DFT results

ordered Cd0.6Hg0.4Te in Cm, no. 8, neutral interstitial Cd (Cd_i), 30 atoms per supercell | HSE | max. displacement of host atoms: 2.741 Å
rubidium potassium gold phosphide RbK3Au2P2 in Pm, no. 6, neutral interstitial Au (Au_i), 32 atoms per supercell | r²SCAN | max. displacement of host atoms: 0.998 Å